HSE06 with spin-orbit coupling where it matters, averaged at 300 K, over all directions run on BeAg2SiSe4 in I-4 finished: mean hole mass in HSE06 = 0.76 mₑ
r2SCAN meta-GGA run on Al2Fe3Si4 in Cmcm finished: net moment = 0.00 μB/atom
r2SCAN+rVV10 run on Rh6RuTe8 in P-3m1 finished: bulk modulus = 123 GPa
r2SCAN+rVV10 run on K3Sc4Te8 in P63/mmc, (10-11) surface finished: surface energy = 0.46 J/m2
r2SCAN meta-GGA run on Zr5Ge4 in Cmce, dilute-limit Cu incorporation finished: heat of solution of Cu = 1.24 eV, heat of solution of Cu at saturation = 1.40 eV, change of volume by one atom of Cu = -1.1 Å³, excess of the heat at saturation over that from the element = 0.16 eV
r2SCAN meta-GGA run on Ti6ThCeO16 in Cm finished: net moment = 0.00 μB/atom
DFT (PBEsol) run on VNb10TiB24 in P-6m2, compare: mixture finished: volume in PBEsol = 8.93 Å³ per atom, formation energy in PBEsol = -0.813 eV per atom, largest moment on an atom in PBEsol = 0.00 μB
r2SCAN meta-GGA run on TaCaNa2As3 in Pnma finished: density = 4.66 g/cm³, energy above competing phases = 77 meV/atom, cohesive energy = 3.71 eV/atom
DFT (PBEsol) run on SrPd2Bi2 in I4/mmm finished: energy of formation = -0.55 eV/atom
r2SCAN meta-GGA run on Tc3Si in Fm-3m finished: energy of formation = -0.17 eV/atom
r2SCAN+rVV10 run on BeMgSe2 in I-42d, neutral vacancy on the magnesium sublattice (V_Mg) finished: change of the net moment by a vacancy = 0.00 μB
r2SCAN meta-GGA run on CuP15 in P21/m, (001) face finished: ionization energy = 5.65 eV
r2SCAN+rVV10 run on IrPt4Cu9Ga2 in P4/mmm finished: shear modulus = 58 GPa, Young's modulus = 158 GPa
r2SCAN meta-GGA run on AlNi2Si in P63/mmc finished: shear modulus = 97 GPa, Young's modulus = 247 GPa
r2SCAN meta-GGA run on Al3Y5Sr3Ba4SiO18N2 in Pm finished: net moment = 0.00 μB/atom
HSE06 hybrid DFT run on Ti3HfSr4O12 in P4/mnc finished: volume = 12.3 Å³/atom
r2SCAN meta-GGA run on Ti3O in Cmmm, (310) surface finished: surface energy = 2.39 J/m2
r2SCAN meta-GGA run on Li2BeSiC2 in I-42d finished: density = 2.51 g/cm³, energy above competing phases = 166 meV/atom, cohesive energy = 4.54 eV/atom
r2SCAN meta-GGA run on Zn2MgO3 in Cc, (010) face (remark: on (010), next to O and Zn) finished: energy of H2's fragments side by side in r2SCAN = -0.49 eV
r2SCAN meta-GGA run on OsNbSi in Pnma, (013) face finished: work function = 4.50 eV
r2SCAN+rVV10 run on Cd3Pd2 in P4132 finished: bulk modulus = 116 GPa
RPBE run on Fe8Ga in P-3m1, (0001) surface finished: adsorption energy of N by RPBE = -0.75 eV
r2SCAN+rVV10 run on Ru2TeS3 in R3, (01-12) face finished: surface energy = 1.27 J/m2
r2SCAN, quasi-harmonic to first order run on Ca2Hf7O16 in R-3 finished: mean linear thermal expansion at 300 K by r2SCAN = 7.4 10⁻⁶/K, mean linear thermal expansion from 300 to 1000 K by r2SCAN = 8.6 10⁻⁶/K, mean Grüneisen parameter at 300 K by r2SCAN = 1.61, thermal pressure coefficient at 300 K by r2SCAN = 4.23 MPa/K
DFT-LDA run on HfCaO3 in R-3 finished: bulk modulus = 150 GPa
r2SCAN meta-GGA run on Pd4Zr4Lu3 in I4/mmm finished: shear modulus = 43 GPa, Young's modulus = 114 GPa
r2SCAN meta-GGA run on Y6Cu16Zn7 in Fm-3m finished: energy of formation = -0.26 eV/atom
r2SCAN+rVV10 run on Ag3Pr3Sb4 in I-43d finished: shear modulus = 41 GPa, Young's modulus = 103 GPa
r2SCAN meta-GGA run on Rb3LaIrO6 in C2 finished: volume = 18.0 Å³/atom
r2SCAN meta-GGA run on ZnGaF5 in C2/c, (20-1) surface finished: surface energy = 0.54 J/m2
PBEsol, at the ground state's structure run on BaSrLuSi2O2S4F3 in P-4m2 finished: estimated depth of Ce³⁺'s 5d level below the conduction band = 1.09 eV
r2SCAN meta-GGA run on RuTh13SrS13 in P4/mmm finished: shear modulus = 40 GPa, Young's modulus = 107 GPa